At the r2SCAN level, La3Pd4Cu2 intermetallic (C2/m, #12) shows a λ_dip (reflectance) of 660 nm and a dip reflectivity R_dip of 43 %. At the r2SCAN level, the strontium copper germanide SrCu5Ge2 (Immm, #71) shows a λ_dip (reflectance) of 390 nm and a dip reflectivity R_dip of 36 %. At the r2SCAN level, Sr2CuIn3 (Cm) shows a λ_dip (reflectance) of 400 nm and a dip reflectivity R_dip of 51 %. At the r2SCAN level, the palladium selenide Pd3Se4 (Fd-3m, #227) shows a λ_dip (reflectance) of 490 nm and a dip reflectivity R_dip of 48 %. According to r2SCAN, SrMgAuSn2 intermetallic (I-4m2, #119) has a λ_dip (reflectance) of 610 nm and a dip reflectivity R_dip of 45 %. According to r2SCAN, Y6Ag5Al intermetallic (Cmmm, #65) has a λ_dip (reflectance) of 390 nm and a dip reflectivity R_dip of 34 %. At the r2SCAN level, the titanium niobium carbide Ti4NbC4 (I4/m, #87) shows a λ_dip (reflectance) of 720 nm and a dip reflectivity R_dip of 52 %. At the r2SCAN level, KB6 (Pm-3m) shows a λ_dip (reflectance) of 550 nm and a dip reflectivity R_dip of 0.0 %. According to r2SCAN, Zr4MnIr3 intermetallic (I4/mmm, #139) has a λ_dip (reflectance) of 410 nm and a dip reflectivity R_dip of 39 %. At the r2SCAN level, Ca2SnGe2 (P4/mbm) shows a λ_dip (reflectance) of 400 nm and a dip reflectivity R_dip of 43 %. According to r2SCAN, VWMo2 intermetallic (Fm-3m, #225) has a λ_dip (reflectance) of 390 nm and a dip reflectivity R_dip of 52 %. At the r2SCAN level, the barium lanthanum rhodium oxide Ba2LaRhO6 (Fm-3m, #225) shows a λ_dip (reflectance) of 540 nm and a dip reflectivity R_dip of 8 %.